Within GGA-PBEsol, AcLuO2Se [C2/m] is found to have a cell volume per atom of 19.0 Å^3/atom. BaAgZn2Ga [Imm2] (at 2 GPa) was studied in vdW-DF3-opt1, where its cell volume per atom equals 21.2 Å^3/atom. indium monoselenide [C2/m] (+0.75% (100) biaxial strain) was studied in r2SCAN+rVV10 (remark: doubtful: it relaxed to a cell whose proportions differ from the given one's by over 8%), where its cell volume per atom equals 27.0 Å^3/atom. Within HSE06+D3(BJ), Ti2HfS6 [P-31m] is found to have a cell volume per atom of 19.0 Å^3/atom. Within vdW-DF-C09, AuLa2LiO2Se2 [P-4m2] is found to have a cell volume per atom of 19.0 Å^3/atom. Within PET-OMat-S+D3(BJ) (machine-learned potential), ordered Ga0.2Al0.8Sb [Cm] is found to have a cell volume per atom of 29.1 Å^3/atom. Al2InNAs2 [P3m1] was studied in GGA-PBEsol (remark: doubtful: it relaxed to a cell whose proportions differ from the given one's by over 8%), where its cell volume per atom equals 20.0 Å^3/atom. Within DFT-LDA, AlGa2BP4 [Amm2] ([010] axis strained uniaxially by -3%) is found to have a cell volume per atom of 17.5 Å^3/atom. Within PET-MAD-S 1.6 (machine-learned potential), VTi3CN3 [R3m] is found to have a cell volume per atom of 9.4 Å^3/atom. Within HSE, MgYAlGe2 [P3m1] is found to have a cell volume per atom of 21.8 Å^3/atom. Within HSE, In2CaSiGe [C2/m] is found to have a cell volume per atom of 24.8 Å^3/atom. Within HSE06+D3(BJ), ordered In0.75Ga0.25Se [R3m] (+1.5% (0001) biaxial strain) is found to have a cell volume per atom of 27.5 Å^3/atom.